r²SCAN run on FeSi2 [P4/mmm] (remark: the magnetic order is undecided) finished: total magnetic moment per atom = 0.05 Bohr magnetons per atom
r²SCAN run on LaRu2C2 [Fddd] finished: total magnetic moment per atom = 0.00 Bohr magnetons per atom
r²SCAN run on Zr2Ni [Cmcm] finished: total magnetic moment per atom = 0.00 Bohr magnetons per atom
r²SCAN run on Pd2PtZn3 [Cmmm] finished: total magnetic moment per atom = 0.00 Bohr magnetons per atom
r2SCAN+rVV10 run on BaIrBe [P4/nmm] finished: total magnetic moment per atom = 0.00 Bohr magnetons per atom
GGA-PBE run on ThAuSi [P-6m2] finished: total magnetic moment per atom = 0.00 Bohr magnetons per atom
r²SCAN run on potassium yttrium tetrafluoride [P4/mmm] finished: total magnetic moment per atom = 0.00 Bohr magnetons per atom
r²SCAN run on Sr2BiTaO6 [R3] finished: total magnetic moment per atom = 0.00 Bohr magnetons per atom
r²SCAN run on tin dioxide [C2/m] finished: total magnetic moment per atom = 0.00 Bohr magnetons per atom
GGA-PBEsol run on La2MgGa2 [P4/mbm] finished: total magnetic moment per atom = 0.00 Bohr magnetons per atom
r2SCAN+rVV10 run on Li2PdCl6 [P-31m] finished: total magnetic moment per atom = 0.00 Bohr magnetons per atom
r²SCAN run on Sc2AlSi2 [P4/mbm] finished: total magnetic moment per atom = 0.00 Bohr magnetons per atom